Calculated properties

When CaTi2O5 (Cmcm) is calculated with r2SCAN shifted to the HSE06 gap, the direct absorption edge (α = 1 μm⁻¹) is 4.75 eV, the calculated onset energy in excess of the band gap Eg is 0.34 eV, the direct absorption edge (α = 10 μm⁻¹) is 4.82 eV, the α_direct at λ = 589 nm is 0.00 per μm and the photovoltaic efficiency limit of a 0.5 μm film from direct optical transitions is 0.0 %.
When PN4H8At (P4/nbm) is calculated with r2SCAN shifted to the HSE06 gap+SOC, the direct absorption edge (α = 1 μm⁻¹) is 3.96 eV, the calculated onset energy in excess of the band gap Eg is 0.09 eV, the direct absorption edge (α = 10 μm⁻¹) is 5.14 eV, the α_direct at λ = 589 nm is 0.00 per μm and the photovoltaic efficiency limit of a 0.5 μm film from direct optical transitions is 0.1 %.